Ge6Ho2Pd [Amm2, No. 38] by r²SCAN => average Bader charge of Ho 1.59 e, average Bader charge of Pd -0.96 e, average Bader charge of Ge -0.37 e
AlAuEr [Pnma, No. 62] by r²SCAN => unscreened intraband plasma energy 3.70 eV, minimum unscreened plasma energy over polarizations 2.90 eV, position of the lowest plasmon resonance 14.06 eV, plasmonic FOM (−Re ε/Im ε) at 633 nm 0.14, solar absorptance of an opaque sample 42 %, visible transmittance T_vis at a film thickness of 10 nm 30 %
AgCu2SbSe4 [I-42m, No. 121] by r²SCAN => heat of formation -0.2 eV atom⁻¹
Ba5RhSb2 [Pbam] by r2SCAN+rVV10 => electronic density of states at the Fermi level N(EF) 0.20 per eV per atom
GaMnRhZn [F-43m, No. 216] by r²SCAN => 4s-projected electron count per Ga site in the occupied bands 1.3, band center ε_4s − EF of occupied Ga states -7.68 eV, 4p-projected electron count per Ga site in the occupied bands 2.8, band center ε_4p − EF of occupied Ga states -3.91 eV
TiZr8 [I4/mmm, No. 139] by r²SCAN => average Bader charge of Zr -0.02 e, average Bader charge of Ti 0.20 e
YbNiO3 [P21/c] by r2SCAN+U => heat of formation -2.3 eV atom⁻¹
ordered Rb0.5K0.5OsO4 [I-4m2, No. 119] by r²SCAN => effective mass of conduction electrons within the a–b plane 37 m_e, conduction-band effective mass along c 6.2 m_e
CoVZr [Amm2, No. 38] by r²SCAN => largest magnetic moment from the spin density integrated over an atomic sphere 0.82 μB
Sc6PdIn5 [Cmmm] by r²SCAN => electric field gradient (EFG) Vzz at palladium nuclei 0.78 ×10²¹ V/m², EFG asymmetry parameter η at the Pd site 0.16, Pd quadrupolar coupling magnitude 12.5 MHz, highest pure quadrupole resonance frequency of palladium 3.73 MHz
Bi2Se4Sr [R-3m, No. 166] by r2SCAN+rVV10 => inverse volume compressibility 33.8 GPa
Al16Rh3 [Ccce, No. 68] by r²SCAN => 4d-projected electron count per Rh site in the occupied bands 8.5, band center ε_4d − EF of occupied Rh states -3.85 eV, 3p-projected electron count per Al site in the occupied bands 2.1, band center ε_3p − EF of occupied Al states -4.01 eV